First-principles data

NbVO5 [Cc]; r²SCAN+U, at 0 K, by one route; spontaneous polarization 28.8 μC cm⁻²
Sr2Bi2ZnTi3O12 [C2]; r²SCAN, at 0 K, by one route; spontaneous polarization 80.6 μC cm⁻²
Bi2MoO6 [Pca21]; r²SCAN+U, at 0 K, by one route; spontaneous polarization 82.1 μC cm⁻²
wurtzite CdO; r²SCAN, at 0 K, by one route; spontaneous polarization 59.3 μC cm⁻²
CdZnO2 [P3m1]; r²SCAN, at 0 K, by one route; spontaneous polarization 59.2 μC cm⁻²
NbSe2I2 [C2/m]; r²SCAN+D4, at 0 K, by one route; spontaneous polarization 0 μC cm⁻²
LiMnF3 [Pnma]; r²SCAN+U, at 0 K, by one route; spontaneous polarization 0 μC cm⁻²
BaPb3Fe2Nb2O12 [Pmn2_1]; r²SCAN+U, at 0 K, by one route; spontaneous polarization 52.6 μC cm⁻²
K3Bi3Ti4V2O18 [P2]; r²SCAN, at 0 K, by one route; spontaneous polarization 125.8 μC cm⁻²
BaV2O6 [C2]; r²SCAN+U, at 0 K, by one route; spontaneous polarization 44.3 μC cm⁻²
La2BiFe3O9 [P3c1]; r²SCAN+U, at 0 K, by one route; spontaneous polarization 40.3 μC cm⁻²
MnTiO3 [R3c]; r²SCAN+U, at 0 K, by one route; spontaneous polarization 89.2 μC cm⁻²
LiMoO2 [R-3m]; r²SCAN+U, at 0 K, by one route; spontaneous polarization 0 μC cm⁻²
tetragonal TlInSe2 [I4/mcm]; r²SCAN+rVV10, at 0 K, by one route; spontaneous polarization 0 μC cm⁻²
MoO3 [C2]; r²SCAN+U, at 0 K, by one route; spontaneous polarization 96.7 μC cm⁻²
KTi2SbO6 [Pma2]; r²SCAN, at 0 K, by one route; spontaneous polarization 129.2 μC cm⁻²
Rb2BiSbF8 [P21]; r²SCAN, at 0 K, by one route; spontaneous polarization 46.5 μC cm⁻²
LiScTi2O6 [R3]; r²SCAN, at 0 K, by one route; spontaneous polarization 96.7 μC cm⁻²
LiFeO2 [Pna21]; r²SCAN+U, at 0 K, by one route; spontaneous polarization 87.5 μC cm⁻²
BaPbFeNbO6 [Aem2]; r²SCAN+U, at 0 K, by one route; spontaneous polarization 40.4 μC cm⁻²
Zn3MoO6 [R3]; r²SCAN+U, at 0 K, by one route; spontaneous polarization 89.3 μC cm⁻²
CoTiO3 [R3c]; r²SCAN, at 0 K, by one route; spontaneous polarization 106.1 μC cm⁻²
Ca2FeNbO6 [R3]; r²SCAN+U, at 0 K, by one route; spontaneous polarization 39.3 μC cm⁻²
InGaO3 [R3c]; r²SCAN, at 0 K, by one route; spontaneous polarization 87.7 μC cm⁻²
Bi8Fe5Cr3O24 [P1]; r²SCAN+U, at 0 K, by one route; spontaneous polarization 94.7 μC cm⁻²
Cu2InSbS4 [Cm]; r²SCAN+rVV10, at 0 K, by one route; spontaneous polarization 29.4 μC cm⁻²